According to r2SCAN, an O atom (bonded to 1 In, 1 Ga and 1 Zn at 1.79 to 2.14 Å) in a-InGaZnO4 (low density, 5.24 g/cc) (defect-free, quenched sample 8) (remark: such values missed their lab check; a learned potential made the glass) has a ¹⁷O NMR quadrupolar coupling parameter C_Q of 4.05 MHz and a quadrupolar asymmetry of 0.87.

At the r2SCAN level, an O atom (bonded to 2 In and 1 Zn; 3.93 Å from the defect) at interstitial H (charge -1; as H on metal; nearest metals Zn at 1.5 Å, Zn at 1.9 Å, Zn at 2.3 Å, In at 2.7 Å and Zn at 3.3 Å) in amorphous In-Ga-Zn-O (In:Ga:Zn = 2:1:2) (remark: such values missed their lab check; a learned potential made the glass; usually not the lowest form at this charge; includes a lasting rearrangement of the glass; the sign means little, as η is near 1) shows a ¹⁷O NMR quadrupolar coupling parameter C_Q of 4.52 MHz and a quadrupolar asymmetry of 0.91.

According to r2SCAN, an O atom (bonded to 2 In and 1 Ga; 1.82 Å from the defect) at interstitial H (charge -1; as a hydroxyl; nearest metals In at 2.4 Å, In at 2.5 Å, Ga at 2.6 Å, Zn at 2.7 Å and Zn at 2.8 Å) in amorphous In-Ga-Zn oxide (In:Ga:Zn = 3:1:2) (remark: such values missed their lab check; a learned potential made the glass; metals trap two of the electrons, and in HSE06 such forms are almost never as stable as charge +1) has a ¹⁷O NMR quadrupolar coupling parameter C_Q of 5.06 MHz and a quadrupolar asymmetry of 0.44.

At the LAK on r²SCAN geometries level, an O atom (bonded to 2 In and 1 Zn at 1.92 to 2.15 Å) in amorphous In-Ga-Zn oxide (In:Ga:Zn = 3:1:1) (defect-free, quenched sample 1) (remark: such values missed their lab check; a learned potential made the glass) shows a ¹⁷O NMR quadrupolar coupling parameter C_Q of 4.39 MHz.

According to HSE06 on r²SCAN geometries, an O atom (bonded to 1 In, 2 Ga and 1 Zn; 3.31 Å from the defect) at an O vacancy holding one H (charge -1; as H on metal; the missing O was bonded to 2 Ga and 1 Zn; nearest metals Zn at 1.2 Å, Ga at 1.8 Å, Ga at 2.2 Å, Zn at 3.1 Å and Zn at 3.6 Å) in amorphous In-Ga-Zn-O (In:Ga:Zn = 1:3:2) (remark: such values missed their lab check; a learned potential made the glass; metals trap two of the electrons, and in HSE06 such forms are almost never as stable as charge +1; includes a lasting rearrangement of the glass) has a ¹⁷O NMR quadrupolar coupling parameter C_Q of 2.97 MHz.

According to HSE06 on r²SCAN geometries, an O atom (bonded to 1 In, 1 Ga and 1 Zn at 1.82 to 2.14 Å) in amorphous In-Ga-Zn-O (In:Ga:Zn = 1:1:4) (defect-free, quenched sample 1) (remark: such values missed their lab check; a learned potential made the glass) has a ¹⁷O NMR quadrupolar coupling parameter C_Q of -3.64 MHz.

At the HSE06 on r²SCAN geometries level, an O atom (bonded to 1 Ga and 2 Zn; 3.22 Å from the defect) at an O vacancy (charge +2; the missing O was bonded to 2 Ga and 2 Zn; nearest metals Zn at 2.4 Å, Ga at 2.4 Å, Zn at 2.5 Å, Ga at 3.0 Å and Zn at 3.1 Å) in amorphous In-Ga-Zn-O (In:Ga:Zn = 1:3:6) (remark: such values missed their lab check; a learned potential made the glass) shows a ¹⁷O NMR quadrupolar coupling parameter C_Q of 5.09 MHz.

According to HSE06 on r²SCAN geometries, an O atom (neighbours Zn at 1.95 Å (which has 4 O), Zn at 1.97 Å (4 O), In at 2.17 Å (6 O), In at 2.19 Å (5 O); 2.5 Å from the defect) at interstitial H (charge -1; as H on metal; nearest metals Zn at 1.8 Å, Zn at 1.9 Å, In at 2.1 Å, Zn at 2.9 Å and Zn at 3.0 Å) in amorphous oxide of In and Zn in the atomic ratio 1:3 (remark: such values missed their lab check; a learned potential made the glass; usually not the lowest form at this charge) has a ¹⁷O NMR quadrupolar coupling parameter C_Q of 1.86 MHz and a quadrupolar asymmetry of 0.07.